According to HSE, an As dangling bond backed by one each of As, Ga and In, with an OH group added, near the interface of Al2O3 on As-terminated In0.5Ga0.5As(001) (1.3 Å from interface 2 on the In0.5Ga0.5As side, bottom As-terminated In0.5Ga0.5As(001) surface in contact with Al2O3) (remark: one site in one model; a lower structure may be missing; the passivant also bonds to other atoms; the passivant doesn't stay bonded at the defect; the defect moves or rebonds away from this site; its depth differs with its charge; this method missed its lab check) has a Fermi level position above the In0.5Ga0.5As VBM where the stable charge state changes between 0 and -2 of 0.11 eV.